DFT results

cubic perovskite lead manganite
functional: r2SCAN+U
density: 9.01 g/cm³
electronic density of states at the Fermi level N(EF): 0.335 per eV per atom

Ag1 Al1 S1 Se1 [I2_12_12_1, #24]
functional: r2SCAN+D4
density: 4.53 g/cm³
decomposition energy (negative if stable): 4 meV per atom